Calculated properties

## hydrogenated amorphous silicon carbide (SiC:H) with 42% H (modelled as Si40C44H60), reaction Si-CH3 + H2S → Si-SH + CH4 of one molecule with one Si-CH3 bond, at one 1.89 Å bond picked as typical, with the attacked Si bonded to 4 C, and the leaving C to 3 H and 1 Si at angles of 111°, 111° and 112° to the bond
rev-vdW-DF2 on r2SCAN+rVV10 geometries results
remark: barely checked against measurements; the glass is a bond-switching model; probably about 0.2 eV too low, to judge by coupled cluster on molecules
energy of the transition state with respect to the separated reactants (free molecule and glass): 2.40 eV
activation energy relative to the molecule's lowest-energy state next to the bond: 1.53 eV

## intermediate of the gas-phase reaction Ru(C2H5)Cp(CO)2 + Si(O)(OSiH3)2 → Ru(OSi(OSiH3)2(CH2CH3))Cp(CO)2, singlet, in which the incoming O or N is bound to a CO's carbon; second reactant: a molecular model of a silanone, which is an Si=O; surface modeled: silica
ωB97X-D3(BJ) results
length of the Ru–C bond that is cleaved in the reaction: 2.52 Å
Mayer bond order for the ruthenium–carbon bond that undergoes cleavage in the reaction: 0.25
Ru-O internuclear distance for the bond formed in going from reactants to products: 2.95 Å
Mayer bond order of the Ru–O bond formed in the reaction: 0.00
Si-C internuclear distance for the bond formed in going from reactants to products: 1.85 Å
Mayer bond order of the Si–C bond formed in the reaction: 1.02

## rutile (titania), Ir atom occupying a Ti lattice site (Ir_{Ti}), charge +1, spin 1, about D2h symmetry, nucleus: O with 1 Ir at 1.91 Å and 2 Ti at 2.04 to 2.05 Å, 1.91 Å from the atom with the most spin, mean of 2 alike
PBEsol on HSE06 geometries results
¹⁷O A_iso: -1.25 MHz
A_dip(¹⁷O) (A∥ = A_iso + 2A_dip): -6.63 MHz
oxygen-17 quadrupole coupling constant (QCC): -3.80 MHz
N↑ − N↓ in the atom's Voronoi cell: 0.179 electrons

## a-InZnO (In:Zn = 1:3), Zn atom (bonded to 4 O; 3.43 Å from the defect) at an O vacancy holding one H (charge -1; as H on metal; the missing O was bonded to 2 In and 2 Zn; nearest metals Zn at 1.9 Å, In at 1.9 Å, Zn at 2.1 Å, In at 2.4 Å and Zn at 2.7 Å)
DFT-r2SCAN results
remark: not checked against measurements; a learned potential made the glass; it may ionize in a larger cell; metals trap two of the electrons, and in HSE06 such forms are almost never as stable as charge +1; without the cell's charged background, about 0.2 eV higher per unit of positive charge; with the core hole its sign may differ
initial-state Zn 1s core-level binding energy shift relative to the Zn average in the defect-free film: 0.05 eV
initial-state Zn 1s core-level binding energy shift relative to the same atom in the defect-free structure: -0.04 eV

## LaF3(0001), ligand transfer F* + TaCl5 → Cl* + TaFCl4, which hands Cl to a top La atom (originally bonded to 9 F), 1.33 nm^2 surface supercell
r2SCAN+rVV10 results
remark: this method missed its lab check on barriers; a higher saddle may lie on the way; a lower path may exist; other bonds change too; the saddle may be that of another motion
reaction barrier with respect to the adsorbed reactant: 0.72 eV
ΔETS (relative to the separated reactants): -1.18 eV
activation energy of the reverse reaction, measured from the adsorbed products: 1.28 eV
effective barrier including desorption, defined as the largest rise from any state to a later state: 1.99 eV

## Ti-site co-substituted CaTiO3 perovskite (1 In + 1 Ta, 8-f.u. cell), 0 K clamped monodomain response, lowest-energy atomic arrangement found, zero-stress geometry in P1, axes apc ≤ bpc ≤ cpc
DFT (LDA) results
remark: the same calculation in r2SCAN+rVV10 missed its lab check; the cell is polar, so this may be a frozen ferroelectric's response; r2SCAN+rVV10 overestimates undoped CaTiO3's permittivity
min. principal dielectric constant (static): 84.8
middle principal value of the diagonalised static permittivity tensor: 136
largest principal component of the total (electronic + ionic) static dielectric tensor: 192

## GaN (gallium(III) nitride) [P63mc, no. 186], Sc substituting for Ga at a c-type threading screw dislocation (TSD), [0001] Burgers vector, [0001] line, energetically preferred core among those found, defect–defect distance along the line 10.4 Å
DFT-r2SCAN results
remark: this method missed its lab check in Si
defect–dislocation interaction energy, attraction counted as positive, Fermi energy 1.02 eV above the valence band edge: 0.91 eV
defect–dislocation interaction energy, attraction counted as positive, Fermi energy 2.25 eV above the valence band edge: 0.91 eV

## α-cristobalite SiO2(101) with 4.9 single silanols per nm², reaction O-SiH2Me* + O3 → O-SiH2(OOOMe)* (oxidant's insertion; following O-H* + SiH3Me → O-SiH2Me* + H2; the grafted Si is bonded to one O of the surface), 1.63 nm² cell
transition-state theory on rev-vdW-DF2//r2SCAN+rVV10 results
remark: not checked against measurements; a lower path may exist; one determinant describes ozone poorly
base-10 logarithm of the rate constant (s⁻¹) at 300 °C, with the adsorbed state as the initial state: 5.1
base-10 logarithm of the rate constant (s⁻¹) at 400 °C, with the adsorbed state as the initial state: 6.1

## m-HfO2(001), bare and reconstructed, then with O replaced by 2 F at 8.5 per nm², recoil ejection of HfF from the surface, 6.349 eV recoil of HfF as a whole along the outward surface normal, 1 Hf-O and 5 Hf-F bonds to the surface, Hf 1.57 Å below the highest atom, 1.06 nm² cell, 0 K, single trajectory, departing fragment = kicked atoms plus any ligands still attached, minus any atoms that broke away
r2SCAN molecular dynamics results
remark: may be off, as the trajectory didn't conserve energy well
E⊥ of the departing fragment at 310.56 fs: 0.37 eV
E⊥ of the departing fragment at 391.56 fs: 0.36 eV

## sinoite (disilicon dinitride oxide), antisite O on the N sublattice (O_{N}), net magnetization 1 μB (q = -2), 0 μB (q = -3)
DFT-HSE06 results
remark: one charge is never the lowest (negative U); such energies were too low in their lab check
vertical photoionisation energy for electron release from charge state -3: 2.40 eV
vertical emission energy for recombination of a valence band hole with the defect in charge state -3: 4.19 eV

## monoclinic HfO2(010) between Mo(110) electrodes, Mo atom (bonded to 1 N at 2.08 Å and 9 Mo at 2.60 to 3.19 Å; bonded to the added N; in the electrode's outer plane) at N on O's site (1.4 Å outside the electrode's outer plane) in a stack
LAK ΔSCF on r2SCAN geometries results
remark: atoms' shifts narrowly missed their lab check; one small model of the interface
ΔEB(Mo 3d) relative to the same atom in the defect-free system: -0.07 eV

## the reaction Ru(CO)4* → Ru(CO)3* + CO* on Ru/Si-terminated CsCl-type RuSi(110) precovered with 14.4 Si per nm², 0.97 nm² cell
harmonic transition-state theory on rev-vdW-DF2 results
remark: this method missed its lab check on clean surfaces' barriers; may be too fast, as any rise to the separated fragments isn't counted
log10 of the reactive sticking coefficient at 300 °C: 0.0

## reaction Ir(CH2CH)(acac)* → Ir(acac)* + CH2CH* on Ir(100), acac: acetylacetonate
rev-vdW-DF2 results
remark: this method puts whole depositions too far uphill
reaction energy at infinite separation of the adsorbed species: -0.27 eV

## ZrC (zirconium monocarbide) [Fm-3m, no. 225], interstitial Mn (Mn_{i})
RPBE on r2SCAN geometries results
remark: not checked against measurements
heat of solution of Mn from bulk manganese: 5.57 eV

## amorphous In-Ga-Zn oxide (In:Ga:Zn = 1:2:1), O atom (bonded to 2 Ga and 1 Zn; 3.34 Å from the defect) at an O vacancy (charge 0; the missing O was bonded to 1 In, 1 Ga and 1 Zn; nearest metals Ga at 1.6 Å, Zn at 1.8 Å, In at 2.5 Å, Zn at 3.2 Å and Ga at 3.3 Å)
DFT-r2SCAN results
remark: such values missed their lab check; a learned potential made the glass
¹⁷O quadrupolar coupling constant C_Q: 4.64 MHz
electric field gradient asymmetry parameter: 0.57

## gas-phase formation of SiI4 and HCl from SiClI3 and HI by protonolysis
PW6B95-D3(BJ)//ωB97X-D3(BJ) results
enthalpy of reaction at 298 K: 9.7 kJ mol⁻¹

## a-GaZnO (Ga:Zn = 1:1), Zn atom (bonded to 4 O; to 5 O without the defect; 2.04 Å from the defect) at an O vacancy (charge +2; the missing O was bonded to 2 Ga and 1 Zn; nearest metals Ga at 1.9 Å, Zn at 2.0 Å, Ga at 2.7 Å, Ga at 3.3 Å and Zn at 3.4 Å)
LAK on r2SCAN geometries results
remark: such values missed their lab check; a learned potential made the glass
⁶⁷Zn NMR quadrupolar coupling parameter C_Q: 40.1 MHz

## gas-phase dissociative electron attachment e⁻ + Mo(NtBu)(NH2) → Mo(NH2)⁻ + NtBu
CCSD(T)//ωB97X-D3(BJ) results
remark: not checked against measurements
minimum energy thermochemically required for the reaction at 0 K: 4.30 eV

## vacant Si site near the interface of Al2O3 on 4H-SiC(0001), Al2O3 on Si-face 4H-SiC(0001), interface 1, 3.3 Å deep in the 4H-SiC, site with 4 C neighbours
DFT-HSE06 results
remark: one site in one model; this method missed its lab check
E_vert(-1 → -2) − EV in 4H-SiC: 2.81 eV
structural relaxation energy after vertical charging, q = -1 to q = -2: 0.58 eV
E_vert(-2 → -1) − EV in 4H-SiC: 1.78 eV
structural relaxation energy after vertical charging, q = -2 to q = -1: 0.45 eV
configuration coordinate displacement ΔQ for the -1/-2 transition: 1.2 amu^½ Å

## wurtzite AlN [P63mc], B on Al's site next to Ge on Al's site, charge -1
DFT-r2SCAN results
remark: such values missed their lab check
initial-state N 1s core-level binding energy shift relative to the pristine crystal for an atom 1.2 Å from the defect center: -1.46 eV
initial-state N 1s core-level binding energy shift relative to the pristine crystal for an atom 2.4 Å from the defect center: -1.81 eV
nitrogen 1s initial-state chemical shift in binding energy, referenced to the perfect lattice and averaged over the 2 atoms in the lower-valued of 2 distinct sets lying 2.8 Å from the centre of the defect: -0.21 eV
initial-state ΔEB(N 1s) w.r.t. perfect crystal (avg. of 2 atoms at r = 2.8 Å from defect center, higher-valued of 2 site types at this r): -0.11 eV
initial-state N 1s core-level binding energy shift relative to the pristine crystal for an atom 3.6 Å from the defect center: -0.49 eV
initial-state contribution to the N 1s XPS binding-energy shift from the pristine crystal, averaged over 2 atoms 3.7 Å from the defect centre: -0.70 eV

## the reaction SiH3CH3* → SiH2CH3* + H* on Si-terminated Mo3Si(110) precovered with 17.0 O per nm², 1.35 nm² cell
RPBE//rev-vdW-DF2 results
remark: the layer has a lower arrangement that the search missed; the surface itself rearranges; counts from the reactant's rearranged layer; the top may be too high, as its layer is in a higher form than the reactant's; the search may have missed a lower arrangement of the layer; may include a further rebuilding of the surface
transition-state energy relative to the gas-phase reactant: 1.60 eV

## β-Si3N4 [P63/m], C on N's site next to a vacancy of N, on the N site with 3 Si neighbours at a mean 1.74 Å and the N site with 3 Si neighbours at a mean 1.74 Å, net spin 1 μB at charge -1 and 0 μB at charge -2, in a metastable form at charge -1
r2SCAN + one-dimensional multiphonon theory with HSE06 coupling results
remark: the pair isn't bound at some charges; depends on where the coupling is taken; such values missed their lab check badly, and real capture can be far faster
direct multiphonon electron capture cross-section at 300 K, charge state -1: 1.7e-20 cm²

## Si(100)-(2×1), with one H on each dimer atom, etch step (*O)(*Si)(*SiH)SiH + HCl(g) → (*O)(*SiH)SiHCl + *SiH (HCl breaking the Si-Si back bond; O inserted in one of its back bonds), 1.18 nm² cell
HSE06-D3(BJ)//r2SCAN+rVV10 with a ωB97M-V cluster correction results
remark: r2SCAN+rVV10 missed its lab check on barriers
reaction barrier measured from the adsorbed initial state: 1.67 eV

## TaN (tantalum mononitride) [P-6m2, no. 187], Sb atom occupying a N lattice site (Sb_{N}), chemical-potential range limited by precipitation of the pure elements or by vacancies forming spontaneously, without other compounds as competing phases
optB86b-vdW on r2SCAN geometries results
remark: not checked against measurements
dissolution energy of Sb from bulk Sb (Ta-rich): 8.36 eV
dissolution energy of Sb from bulk Sb (N-rich): 11.03 eV